When the reaction CHCHCC(C)O* + O* → CCHCC(C)O* + OH* on Ir(211) is calculated with harmonic transition-state theory on RPBE//rev-vdW-DF2, the log10 of the forward rate coefficient in s⁻¹ per surface site at 200 °C, for unit coverages of the reactants is -10.8, the log10 of the forward rate coefficient in s⁻¹ per surface site at 300 °C, for unit coverages of the reactants is -6.7, the log10 of the forward rate coefficient in s⁻¹ per surface site at 400 °C, for unit coverages of the reactants is -3.8 and the log10 of the backward rate constant in site⁻¹ s⁻¹ at 300 °C and unit coverages is -2.8.
When CHCCHCHCCHO* dissociation into CHCCHCHC* and HCO* on W(110) is calculated with harmonic transition-state theory on optB88-vdW//rev-vdW-DF2 (remark: the same calculation in rev-vdW-DF2 missed its lab check on barriers), the log10 kf(200 °C) in s⁻¹ is 4.8, the log10 kf(300 °C) in s⁻¹ is 6.3, the log10 kf(400 °C) in s⁻¹ is 7.3 and the log10 of the backward rate constant in site⁻¹ s⁻¹ at 300 °C and unit coverages is 2.1.